## bare Pnma-NiSi(010) (shortest cell edge along b), surface Ni atom (bonded to 5 Si, and to F of the adsorbate; 0.3 Å above the adsorbate-free surface's top heavy atom) beside intact adsorbed TaF5, adsorption density 0.89 nm⁻²
r²SCAN ΔSCF on r²SCAN+rVV10 geometries results
remark: its lab check passed, but had no case like this; the thin slab distorts; the surface is metastable, as it has a lower form; partly dissociated, with a bond stretched by over 18%; at best metastable, as a reacted form is lower
nickel 2p3/2 core-electron binding energy shift (ΔCEBE) from the same level in the substrate: -1.02 eV
Ni 2p3/2 initial-state shift vs. the substrate line: -0.90 eV
screening component of the substrate-referenced nickel 2p3/2 binding-energy shift: -0.12 eV